rhombohedral boron nitride, 2D sheet, 2L
functional: r2SCAN+rVV10
cleavage energy: 0.40 J/m²

ScNbP2Br2 in Pm, sheet, 1 layer
functional: PBE+D3(BJ)
cleavage energy: 0.40 J/m²

InGaSSe in R3m, no. 160, 2D sheet, 1L
functional: PBE+D3(BJ)
cleavage energy: 0.29 J/m²

GaS (gallium monosulfide) in R3m, no. 160, 2D sheet, 4L
functional: PBE+D3
cleavage energy: 0.35 J/m²

romarchite (tin(II) oxide), 2D sheet, 5L
functional: r2SCAN+rVV10
cleavage energy: 0.53 J/m²

NiSePS2 in C2, sheet, 1 layer
functional: PBE+D3(BJ)
cleavage energy: 0.37 J/m²

HfSSe in P2/m, no. 10, 2D sheet, 2L
functional: PET-OMAD-S+D3(BJ) (machine-learned potential)
cleavage energy: 0.72 J/m²

SbAsI₆ in R3, no. 146, 2D sheet, 2L
functional: r2SCAN+D3(BJ)
cleavage energy: 0.20 J/m²

1T-hafnium(IV) selenide, 2D sheet, 2L
functional: SevenNet-0+D3(BJ) (machine-learned potential)
cleavage energy: 0.47 J/m²

HfPt₂Se₆ in C2/m, no. 12, 2D sheet, 2L
functional: PBE+D3(BJ)
cleavage energy: 0.43 J/m²

PbSnO₂ in Imma, no. 74, 2D sheet, 1L
functional: DFT-LDA
cleavage energy: 0.41 J/m²

W2MoS6 in Cm, sheet, 1 layer
functional: PBE+D3(BJ)
cleavage energy: 0.54 J/m²

Sn₂Ge₂SSe₃ in Pm, no. 6, 2D sheet, 1L
functional: rev-vdW-DF2
remark: doubtful
cleavage energy: 0.44 J/m²

MoSSe in C2/m, no. 12, 2D sheet, 1L
functional: PBE+D3(BJ)
cleavage energy: 0.53 J/m²

β-indium(II) selenide, 2D sheet, 3L
functional: PET-MAD-S 1.6+D3(BJ) (machine-learned potential)
cleavage energy: 0.31 J/m²

In₅GaSe₆ in Cm, no. 8, 2D sheet, 2L
functional: rVV10
cleavage energy: 0.33 J/m²

PtNiS₂ in R3m, no. 160, 2D sheet, 1L
functional: rev-vdW-DF2
cleavage energy: 0.58 J/m²

C in R-3m, sheet, 3 layers
functional: DFT-LDA
remark: doubtful: the cell's symmetry or starting geometry may have kept it from a lower structure
cleavage energy: 0.12 J/m²

WMo₂Se₆ in Cm, no. 8, 2D sheet, 2L
functional: PBE+D3(BJ)
cleavage energy: 0.57 J/m²

Sn₂SSe in Amm2, no. 38, 2D sheet, 1L
functional: DFT-LDA
cleavage energy: 0.43 J/m²

1T-stannic selenide, 2D sheet, 1L
functional: PBE+D3(BJ)
cleavage energy: 0.36 J/m²

brucite (MgH₂O₂), 2D sheet, 3L
functional: MACE-MPA-0+D3(BJ) (machine-learned potential)
cleavage energy: 0.47 J/m²

InGaS₂ in R3m, no. 160, 2D sheet, 2L
functional: SevenNet-l3i5+D3(BJ) (machine-learned potential)
cleavage energy: 0.27 J/m²

In₆Se₅S in Cm, no. 8, 2D sheet, 2L
functional: r2SCAN+rVV10
cleavage energy: 0.26 J/m²

As in Cmce, sheet, 5 layers
functional: optB88-vdW
cleavage energy: 0.48 J/m²

Ga₂TeSe in P3m1, no. 156, 2D sheet, 3L
functional: DFT-LDA
cleavage energy: 0.15 J/m²

ZrPI in P3m1, no. 156, 2D sheet, 1L
functional: PBE+D3(BJ)
cleavage energy: 0.48 J/m²

Td-tungsten(IV) telluride, 2D sheet, 2L
functional: PBE+D3(BJ)
cleavage energy: 0.59 J/m²

BiSbSeTe2 in R3m, sheet, 1 layer
functional: revPBE+D3(BJ)
cleavage energy: 0.67 J/m²

Sb2S3 in C2/m, sheet, 2 layers
functional: PBE+D3(BJ)
cleavage energy: 0.32 J/m²

alpha-germanium(II) selenide, 2D sheet, 2L
functional: rev-vdW-DF2
cleavage energy: 0.50 J/m²

HfNbS₄ in P2/m, no. 10, 2D sheet, 2L
functional: rev-vdW-DF2
cleavage energy: 0.45 J/m²